DFT results

PBEsol on r2SCAN+rVV10 geometries predicts that a free-standing (110) film of 6 cation layers cut from tetragonal (P42/nmc) HfO2 (indexed on a 3.6 × 3.6 × 5.2 Å cell, with 1 NH3 taken up on each face per 26 Å² cell) (remark: not checked against measurements; the film left that phase as it relaxed, and what it became depends on the search; sensitive to the arrangement of H) has a vacuum-level difference ΔE_vac between the two sides (absolute value) of 0.00 eV. PBEsol on r2SCAN+rVV10 geometries predicts that an m-ZrO2 (-101) slab in vacuum (P21/c, 8 cation layers) (each face with 3 O exchanged for NH per 35 Å²) (remark: not checked against measurements; sensitive to the arrangement of H) has a vacuum-level difference ΔE_vac between the two sides (absolute value) of 0.00 eV. r2SCAN on r2SCAN+rVV10 geometries predicts that an m-Hf0.5Zr0.5O2 (001) slab in vacuum (P21/c, 6 cation layers) (1 H2O adsorbed on each side of the slab per 27 Å² cell, alternating Hf and Zr cation planes) (remark: not checked against measurements; sensitive to the arrangement of H) has a vacuum-level difference ΔE_vac between the two sides (absolute value) of 0.10 eV.